RPBE gives a supported Zn_2 cluster on bare c-TaN(100) with a distorted substrate (most stable configuration found, no reaction with the surface) (remark: the same calculation in r2SCAN+rVV10 missed its lab check; a soft, vacancy-free slab, unlike the real crystal) a binding energy per atom against isolated adatoms (positive if bound) of 0.11 eV, an energy to detach one atom as an isolated adatom of 0.21 eV, an energy per atom relative to the bulk metal of 0.48 eV and a binding energy per atom against free atoms (positive if bound) of 0.26 eV. RPBE at r2SCAN's lattice gives C on O's site next to Zr on Hf's site in HfO2 in Pca21 (charge +1, at a 4-fold site of O, C1 symmetry, local vibrational mode: the only one, mainly a stretch of O-C) (remark: its lab check passed, but had no case like this) a harmonic wavenumber of 916 cm-1. HSE06 gives near-interface N_O plus H in an a-HfO$_2$/a-In$_3$GaZn$_2$O$_8$ stack (distance from interface 1 into the amorphous In$_3$GaZn$_2$O$_8$: 2.6 Å) (remark: one site in one model) a net spin moment (charge state 0) of 0.00 μB. r2SCAN+rVV10 on rev-vdW-DF2 geometries predicts that an ordered monolayer of the thiol C7H8S (R-SH → RS* + ½ H2, R = benzyl) on bare (111)-oriented silver surface (grafting density 4.63 molecules/nm², 2 per simulation cell) (remark: this kind of calculation missed its lab check; without the metal adatoms that real thiolates bind; such changes were mostly too negative) has a change in work function on coating of -0.58 eV. r2SCAN+rVV10 gives a Br atom (in Br5Ta; bonded to Ta; accepting 2 H bonds from O; one of 5 alike) of reacted TaBr5 (turned into Br5HOTa (with OH from the slab, with no bond to the surface)) on hydroxylated α-Al$_2$O$_3$(0001) (15.3 bridging OH/nm²) (0.73 nm⁻² coverage) (remark: other products may be lower) a bond length Br-Ta of 2.55 Å, a shortest hydrogen-bond length from H to its acceptor (accepted from O) of 2.42 Å and a height above the adsorbate-free surface's top heavy atom of 3.0 Å. r2SCAN + T-matrix predicts that carbon-site lithium (LiC) in β-SiC (defect charge +1, spin moment 2 μ$_B$, off-center Li in a vacancy-interstitial-like configuration) (remark: not checked against measurements; the defect's scattering is probably a little low; a charged defect's resonance can depend on the cell's size; leaves out scattering by the defect's spin or reorientation; rough, as a distortion around the defect is nearly unstable) has a lowest resonant phonon-scattering frequency (sharp or broad, from the scattering phase shifts) of 2.6 THz. ωB97X-D3(BJ) predicts that the gas-phase protolysis Ni(EtCp)2 + CH3OH → Ni(CH3O)(EtCp) + EtCpH (EtCpH: 1-ethylcyclopentadiene) has a Ni-O distance (new bond in the first product) of 1.75 Å, a Ni-O Mayer bond order (new bond in the first product) of 0.96, a Hirshfeld charge on the Ni in the first product of 0.30 e, a H-C distance (new bond in the second product) of 1.11 Å and a H-C Mayer bond order (new bond in the second product) of 0.92. r2SCAN+rVV10 predicts that the band of the antisymmetric Si-O stretch of O bonded to La and two Si (mixed with the Si-O stretch of O bonded to La and Si; one mode per cell) at the reacting site before the step La-O-H* + Hf(NMe2)4 → La-O-Hf(NMe2)3* + HNMe2 (earlier: LaCp3 binds at O-H and loses Cp as CpH, then H2O replaces the grafted group's Cp with OH, releasing CpH (twice)) on hydroxylated (101) face of α-cristobalite SiO$_2$ with 4.9 OH nm⁻² present as single silanols (cell area 1.6 nm²) (remark: not checked against measurements; other bonds also changed, which the equation doesn't show) has an infrared intensity (per cell, field normal to the surface) of 330 km/mol. r2SCAN predicts that a complex of carbon at a substitutional site and oxygen at an interstitial site (C$_{\mathrm{Ge}}$–O$_{\mathrm{i}}$) in Ge (at the measured lattice, charge 0, Cs symmetry, local vibrational mode: the 3rd highest of 5) has a harmonic wavenumber of 535 cm-1, a harmonic wavenumber (64-site cell, one k-point) of 527 cm-1 and a harmonic wavenumber (¹³C in place of ¹²C at the defect's C) of 516 cm-1. LAK on r2SCAN geometries gives an In atom (bonded to 5 O at 2.10 to 2.20 Å) in amorphous phase of InGaZnO$_4$ (3 K/ps quench) (melt-quench model no. 6, without defects) (remark: such values missed their lab check, which had only other elements; a learned potential made the glass) a quadrupole coupling C_Q of ¹¹⁵In of 161 MHz. PBEsol gives Na-substituted BaZrO$_3$ perovskite (2 Na replacing Ba, 1 O vacancy, 8-f.u. cell) (lowest-energy supercell configuration found, free of stress, orthorhombic Pmm2, pseudocubic cell edges a ≤ b ≤ c, single domain at 0 K, clamped cell) (remark: not checked against measurements; the cell is polar, so this may be a frozen ferroelectric's response) a permittivity between fields of ±1 MV/cm (along b) of 63.5, a polarization induced by 1 MV/cm (along b) of 5.53 μC/cm² and an energy density stored at 1 MV/cm (along b) of 3.04 J/cm³. rev-vdW-DF2 gives monolayer boron phosphide on a polar monolayer of CuInP2Se6 (2×2 on 1×1 cells, the polar layer strained to fit, the polar layer's dipole away from boron phosphide, which lies on its side without the Cu) (remark: not checked against measurements) a valence band maximum relative to the vacuum above of -5.324 eV and a conduction band minimum relative to the vacuum above of -4.848 eV. HSE06 on r2SCAN geometries gives an O atom (bonded to 2 In and 2 Zn; 3.54 Å from the defect) at an O vacancy (charge +2; the missing O was bonded to 4 In; nearest metals In at 2.3 Å, In at 2.4 Å, In at 2.4 Å, Zn at 2.8 Å and In at 3.3 Å) in amorphous In-Ga-Zn oxide (In:Ga:Zn = 1:1:2) (remark: such values missed their lab check; a learned potential made the glass; includes a lasting rearrangement of the glass) a quadrupole coupling C_Q of ¹⁷O of 1.92 MHz. r2SCAN-D4/SMD//B3LYP-D4 gives Si–N bond cleavage in the silicon nitride cluster model Si(OH)$_3$-NH$_2$ by F⁻ with NH$_4$⁺ in aqueous solution (3 additional explicit water molecules, 1 M preassociated etchant, alternative associative pathway, not the lowest path found) (remark: this method missed its lab check; ωB97M-V's Si-N barriers are far below those from measured etch rates) a Gibbs energy barrier at 25 °C (largest rise from the reactants or any minimum reached first) of 38.6 kJ/mol. HISS gives a threefold-coordinated Si atom with one dangling bond and three Si neighbours, near the interface between HfO$_2$ and Si(001) (0.7 Å into the Si from interface 2, the lower (001) face of Si against HfO2, total charge 0, reaction: Si-H → H in one of that atom's back bonds) (remark: one path at one site in one model; the same calculation in HSE06 missed its lab check) a forward barrier of 1.43 eV. ωB97X-D3(BJ) gives the transition state of the gas-phase ligand exchange Ta((CH3)3CN)(N(CH3)2)3 + SiH2Cl2 → Ta((CH3)3CN)(N(CH3)2)2Cl + SiH2ClN(CH3)2 (singlet pathway, elementary step 2 of 2) a Si-N distance (bond that the reaction forms) of 1.90 Å and a Si-N Mayer bond order (bond that the reaction forms) of 0.72. PBEsol predicts that the P21/c monoclinic phase of Hf$_{0.5}$Zr$_{0.5}$O$_2$ with Tb dopants at 18.8% of cation sites and charge-neutralizing O vacancies at 4.69% of sites (cell and ions relaxed to zero stress, single Hf$_{13}$Zr$_{13}$Tb$_6$O$_{61}$ SQS cell) (remark: not checked against measurements; 4f levels left out) has a calculated band gap (counting any defect levels) of 3.68 eV. LAK on r2SCAN geometries predicts that an In atom (with a share of the trapped electrons; neighbours O at 2.11, 2.13, 2.16 and 2.40 Å; nearest metal In at 2.86 Å; 1.75 Å from the defect) at an O vacancy with one H 3.2 Å away (charge -1; as H on metal; the missing O was bonded to 4 In; the metals nearest to the vacant site are In at 1.8 Å, In at 1.8 Å, In at 2.4 Å, In at 3.8 Å and In at 3.8 Å) in amorphous oxide of In and Ga in the atomic ratio 3:1 (remark: such values missed their lab check, which had only other elements; a learned potential made the glass; metals trap two of the electrons, and in HSE06 such forms are almost never as stable as charge +1) has a quadrupole coupling C_Q of ¹¹⁵In of -345 MHz and a field-gradient asymmetry η of 0.64. r2SCAN predicts that Zn$_2$SnO$_4$ (P$_{4122}$) with 1.56% of the O atoms replaced by Cl (7.7×10²⁰ cm⁻³) (periodic array of neutral dopants, site beside 3 Zn and 1 Sn, at the undoped r2SCAN lattice, no spin-orbit coupling) (remark: the same calculation in HSE06 missed its lab check) has a calculated change in the band gap (undoped host with as many electrons in jellium) of -0.010 eV, a rise of the absorption edge (undoped host with as many electrons in jellium) of 0.955 eV, an optical effective mass (undoped host with as many electrons in jellium) of 0.398 m_e and a unscreened plasma energy (undoped host with as many electrons in jellium) of 1.63 eV. HSE06-D3(BJ)//r2SCAN+rVV10 gives the reaction Ta(NMe2)5 → Ta(NMe2)4* + NMe2* (dissociative adsorption) on clean ZnO(10-10) surface (wurtzite, B4) (1.34 nm² surface cell) (remark: not checked against measurements) an adsorption energy before reaction (negative if bound) of -2.40 eV and a reaction energy (from the separated reactants to the product) of -3.01 eV. rev-vdW-DF2 predicts that an ordered monolayer of the carboxylic acid C11H5F17O2 (R-COOH → RCOO* + ½ H2, R = 1H,1H,2H,2H-perfluorodecyl) on bare (110)-oriented niobium surface (grafting density 3.72 molecules/nm², 2 per simulation cell) (remark: not checked against measurements; a carboxylate has bent over, and binds through its carbon too) has a reaction energy per molecule (from the uncoated surface and the gas, negative if favourable) of -3.84 eV and a reaction energy per area (from the uncoated surface and the gas, negative if favourable) of -14.3 eV/nm². rev-vdW-DF2 gives SiH$_3$SiH$_2$ adsorbate on the Si-terminated (011) surface of IrSi (axis setting b < a < c) precovered with 10.2 F atoms per nm² (surface cell area 1.57 nm²) (remark: the surface itself rearranges; the layer rearranges into a lower form than its reference; an adsorbed state may be short-lived; the layer has a lower arrangement that the search missed; the search may have missed a lower arrangement of the layer; may include a further rebuilding of the surface) a net Bader charge on the adsorbate of 0.79 e, a work function change on adsorption of -0.47 eV and a highest harmonic wavenumber of the adsorbate of 2205 cm-1. CCSD(T) with a fixed core hole on r2SCAN+rVV10 geometries gives a Si atom (bonded to C and 3 Cl) of gaseous trichloro(methyl)silane (SiMeCl3) (molecule in isolation) a core-level Si 2p3/2 binding-energy shift (relative to Si bonded to 4 H in gaseous SiH4) of 1.97 eV. ωB97M-V//ωB97X-D3(BJ) gives gas-phase ion-pair production with cation rearrangement (e⁻ + MgH(NiPr$_2$) → MgH⁻ + NiPr$_2$⁺ + e⁻) (remark: not checked against measurements) a thermochemical threshold energy at 0 K of 6.90 eV.